Computed values

an O vacancy near the interface of amorphous HfO2 on amorphous Al2O3, 5.2 Å into the amorphous HfO2 from interface 2, at a site bonded to 4 Hf by r²SCAN (remark: one site in one model; a lower structure may be missing; the same calculation in HSE06 missed its lab check) => transition level above valence band of amorphous HfO2 (+2/0) 3.05 eV
interstitial H near the interface of amorphous HfO2 on amorphous SiO2, 4.0 Å into the amorphous SiO2 from interface 2, bonded to 1 O at charge +1, bonded to 1 Si at charge -1 by TASK (remark: one site in one model; a metastable level in HSE06; its depth differs with its charge; the same calculation in HSE06 missed its lab check) => transition level above valence band of amorphous HfO2 (+1/0) 3.82 eV